First-principles data

ScB4 (P4/mbm) | r2SCAN meta-GGA | vibrational free energy (50 K) 108 meV/atom | vibrational free energy (100 K) 107 meV/atom | vibrational free energy (200 K) 102 meV/atom | vibrational free energy (298 K) 93 meV/atom | vibrational free energy (600 K) 35 meV/atom | vibrational free energy (1000 K) -92 meV/atom
Ba2PO3N (Pnma), p-type carriers | r2SCAN + SOC | Seebeck coefficient at 300 K (doping 1e+18 per cm³) 644 μV/K | Seebeck coefficient at 300 K (doping 1e+19 per cm³) 446 μV/K | Seebeck coefficient at 300 K (doping 1e+20 per cm³) 253 μV/K | Seebeck coefficient at 300 K (doping 1e+21 per cm³) 88 μV/K
Al2SrTeO6 (C2/c), for T = 600 K | r2SCAN meta-GGA | lattice thermal conductivity 3.0 W/(m K) | isotopically pure lattice thermal conductivity 3.0 W/(m K) | lattice thermal conductivity in 100 nm grains 2.4 W/(m K) | lattice thermal diffusivity 1.1 mm²/s | isochoric heat capacity 2.70 MJ/(m³ K) | heat capacity weighted anharmonic linewidth percent of frequency 3.6
MgCu2SiSe4 (I-42m) | r2SCAN meta-GGA | strongest Raman line 214 cm-1 | strongest Raman line percent of area 49 | strongest Raman line efficiency 4800 ×10⁻⁹ per cm per sr | total Raman efficiency 9700 ×10⁻⁹ per cm per sr | mean electronic permittivity 7.19
Ca2TiNbO6 (P21/m) | r2SCAN+U | rms displacement at 298 K (Nb, a) 0.058 Å | rms displacement at 298 K (Nb, b) 0.059 Å | rms displacement at 298 K (Nb, c) 0.055 Å | rms displacement at 298 K (O, a) 0.079 Å | rms displacement at 298 K (O, b) 0.082 Å | rms displacement at 298 K (O, c) 0.080 Å
PtCdF6 (R-3), for T = 300 K | r2SCAN meta-GGA | cubic forces at classical thermal displacements percent of harmonic 18 | four phonon percent of heat carrying phonons scattering 20 | tunnelling percent of conductivity 10
FeMnLiF6 (P321) | r2SCAN+U | mean on site force constant (Li) 42 N/m | mean on site force constant (Mn) 162 N/m | mean on site force constant (Fe) 345 N/m | mean on site force constant (F) 112 N/m
trigonal YOF, p-type carriers | r2SCAN + SOC | Seebeck coefficient at 900 K (doping 1e+18 per cm³) 826 μV/K | Seebeck coefficient at 900 K (doping 1e+19 per cm³) 627 μV/K | Seebeck coefficient at 900 K (doping 1e+20 per cm³) 429 μV/K | Seebeck coefficient at 900 K (doping 1e+21 per cm³) 232 μV/K
RbCdCO3F (P-6c2) | r2SCAN meta-GGA (remark: signs depend on the cell's orientation) | second-harmonic coefficient (d22) 2.75 pm/V
Ag3P11 (Cm), p-type carriers | HSE06 + SOC | Seebeck coefficient at 600 K (doping 1e+18 per cm³) 474 μV/K | Seebeck coefficient at 600 K (doping 1e+19 per cm³) 280 μV/K | Seebeck coefficient at 600 K (doping 1e+20 per cm³) 116 μV/K | Seebeck coefficient at 600 K (doping 1e+21 per cm³) 50 μV/K
C4H7KO6 (Cc) | r2SCAN+rVV10 and r2SCAN | elastic constant (C44) 9.5 GPa | elastic constant (C55) 16.2 GPa | elastic constant (C66) 8.5 GPa | elastic constant (C15) -1.7 GPa | elastic constant (C25) -0.2 GPa | elastic constant (C35) -21.3 GPa
LaPb6O7Br (Cmcm) | r2SCAN+rVV10 | isochoric specific heat at 298 K 0.211 J/(g K)